First-principles data

Task: estimate the HSE06 hybrid DFT result for orthorhombic Hf3Ni4Si4 [#71].
Answer: density of states within about 0.4 eV of the Fermi level 0.246 states/eV per atom

Task: estimate the GGA-PBEsol result for Ag substituting for Ni (site 1 of 3) in CrNi7 [P-6m2] (1 in 21).
Answer: density of states within about 0.4 eV of the Fermi level 1.761 states/eV per atom, spin polarisation near the Fermi level 21.82 % and largest spin moment on one atom 1.278 μB

Q: What does r2SCAN+D3(BJ)-ATM give for a Si dopant on a Ge site in hexagonal ordered SrZnGe0.5Sn0.5 [#187] (1 of 4 replaced)?
A: The density of states within about 0.4 eV of the Fermi level is 0.261 states/eV per atom.

Task: estimate the BEEF-vdW result for monoclinic ordered LiIn2BiSe0.5S1.5 [#5] (remark: doubtful).
Answer: density of states within about 0.4 eV of the Fermi level 0.121 states/eV per atom

Q: What does GGA-PBEsol give for a neutral native Ir interstitial in cubic IrIn2 [#225] (simulation box of 24 atoms)?
A: The density of states within about 0.4 eV of the Fermi level is 0.434 states/eV per atom.

Task: estimate the GGA-PBEsol result for a Mg dopant on a Mn site in rhombohedral Mn2Co4AlGe [#166] (1 of 8 replaced).
Answer: density of states within about 0.4 eV of the Fermi level 0.537 states/eV per atom, spin polarisation near the Fermi level 67.36 %, net spin moment of the cell 31.04 μB and largest spin moment on one atom 2.777 μB

Q: What does BEEF-vdW give for rhombohedral Ta2Mn3Ni [#166]?
A: The density of states within about 0.4 eV of the Fermi level is 0.989 states/eV per atom.

Q: What does rev-vdW-DF2 give for a neutral W-on-Sn antisite defect (next to 5 S and 1 Se) in monoclinic WSn3S5Se3 [#8] (simulation box of 24 atoms)?
A: The density of states within about 0.4 eV of the Fermi level is 0.266 states/eV per atom.